InRu2O6 (P-3m1), (20-21) surface, 4 O termination above Ru2O2; r2SCAN meta-GGA; m_loc of the uppermost Ru sites: 0.81 Bohr magnetons
ordered CoGa0.75Al0.25 (P4/mmm), (110) surface, Co4Ga3Al termination above Co4Ga3Al; r2SCAN meta-GGA; m_loc of the uppermost Co sites: 1.32 Bohr magnetons
FePt2Zn (P4/mmm), (102) surface, FePt2Zn termination above FePt2Zn; r2SCAN meta-GGA; m_loc of the uppermost Fe sites: 3.44 Bohr magnetons
Li2Cu2TeO6 (C2/m), (110) surface, O termination above Cu; r2SCAN meta-GGA; m_loc of the uppermost Cu sites: 0.58 Bohr magnetons
LaCuMnSe3 (P2_1/m), (001) surface, Se termination above MnSe; r2SCAN meta-GGA; m_loc of the uppermost Mn sites: 4.40 Bohr magnetons
AgOF (P-1), (001) surface, a half-occupied layer of O termination above a half-occupied layer of O and Ag; r2SCAN meta-GGA; m_loc of the uppermost O sites: 0.54 Bohr magnetons
Ba2Cu2CoO2S2 (I4/mmm), (105) surface, a half-occupied layer of O termination above Cu; r2SCAN meta-GGA; m_loc of the uppermost Co sites: 2.17 Bohr magnetons
Gd2TiO5 (Pnma), (001) surface, O termination above Gd; r2SCAN meta-GGA; m_loc of the uppermost Gd sites: 6.78 Bohr magnetons
TiNbSn (Cmcm), (001) surface, TiNbSn termination above TiNbSn; r2SCAN meta-GGA; m_loc of the uppermost Ti sites: 0.86 Bohr magnetons
Pu3Co (Cmcm), (010) surface, Pu termination above 2 Pu; r2SCAN meta-GGA; m_loc of the uppermost Pu sites: 5.19 Bohr magnetons; m_loc of the uppermost Co sites: 1.18 Bohr magnetons
CuAs2O6 (C2/c), (100) surface, ending in half a plane of Cu over O; r2SCAN meta-GGA; m_loc of the uppermost Cu sites: 0.61 Bohr magnetons
BiNiO(AsO4) (P-1), (12-1) surface, ending in O (out of 3 O) over Ni, BiO, As, O, 2 O (out of 3 O) and 3 O; r²SCAN+U; m_loc of the uppermost Ni sites: 1.59 Bohr magnetons
ScCoGe (Pnma), (001) surface, Sc termination above Ge; r2SCAN meta-GGA; m_loc of the uppermost Co sites: 1.55 Bohr magnetons
TlFe2S3 (P2_1/m), (10-1) surface, Tl termination above S; r2SCAN meta-GGA; m_loc of the uppermost Fe sites: 3.07 Bohr magnetons
GdCuGe (P6_3/mmc), (10-10) surface, a half-occupied layer of Gd termination above CuGe; r2SCAN meta-GGA; m_loc of the uppermost Gd sites: 7.11 Bohr magnetons
BCAO (BaCo2(AsO4)2) (R-3), (01-12) surface, O termination above Co; r²SCAN+U; m_loc of the uppermost Co sites: 2.50 Bohr magnetons
Li2CuW2O8 (P-1), (12-2) surface, O (out of LiO4) termination above LiO4, CuW2, LiO3 (out of LiO4) and LiO4; r2SCAN meta-GGA; m_loc of the uppermost Cu sites: 0.65 Bohr magnetons
Ta2MoO6 (C2/m), (100) surface, Mo termination above O; r2SCAN meta-GGA; m_loc of the uppermost Mo sites: 2.40 Bohr magnetons
magnesium ferrite (MgFe2O4) (Cmcm), (100) surface, MgFe2O4 termination above MgFe2O4; r²SCAN+U; m_loc of the uppermost Fe sites: 3.65 Bohr magnetons
gadolinium scandate (GdScO3) (P6_3/mmc), (10-11) surface, a half-occupied layer of Gd termination above 2 O; r2SCAN meta-GGA; m_loc of the uppermost Gd sites: 6.75 Bohr magnetons
Ba2SmReO6 (Fm-3m), (111) surface, a half-occupied layer of Sm termination above Ba; r2SCAN meta-GGA (remark: 4f moments left out); m_loc of the uppermost Re sites: 0.58 Bohr magnetons
CsFe2Se3 (Cmcm), (110) surface, Se termination above Cs; r²SCAN+rVV10; m_loc of the uppermost Fe sites: 3.20 Bohr magnetons
ilmenite-type manganese metastannate, (0001) surface, Mn termination above 3 O; r²SCAN+U; m_loc of the uppermost Mn sites: 3.96 Bohr magnetons
barium hexahydroxocuprate(II) (Ba2Cu(OH)6) (P2_1/c), (10-1) surface, H termination above O; r2SCAN meta-GGA; m_loc of the uppermost Cu sites: 0.66 Bohr magnetons
Gd2W4O15 (P-1), (010) surface, O termination above O and W; r2SCAN meta-GGA; m_loc of the uppermost Gd sites: 6.71 Bohr magnetons
nickel antimonate (NiSb2O6) (P4_2/mnm), (001) surface, a half-occupied layer of NiO2 termination above SbO2; r²SCAN+U; m_loc of the uppermost Ni sites: 1.58 Bohr magnetons
CeTeCl (Pnma), (100) surface, Te termination above Cl; r²SCAN+rVV10; m_loc of the uppermost Ce sites: 1.03 Bohr magnetons
Ag6BiF12 (P-1), (010) surface, a half-occupied layer of F termination above Ag, a half-occupied layer of F and Ag; r2SCAN meta-GGA; m_loc of the uppermost Ag sites: 0.49 Bohr magnetons
AlIrO4 (Cmmm), (010) surface, O termination above AlIrO2; r2SCAN meta-GGA; m_loc of the uppermost Ir sites: 0.67 Bohr magnetons
Co3GaAl2 (P4/mmm), (001) surface, a half-occupied layer of Ga termination above Co; r2SCAN meta-GGA; m_loc of the uppermost Co sites: 0.91 Bohr magnetons
molybdenum trifluoride (MoF3) (R-3c), (0001) surface, a half-occupied layer of Mo termination above 3 F; r²SCAN+U; m_loc of the uppermost Mo sites: 2.09 Bohr magnetons
iron(III) niobate (FeNbO4) (C2/m), (010) surface, FeNbO4 termination above FeNbO4; r²SCAN+U; m_loc of the uppermost Fe sites: 3.87 Bohr magnetons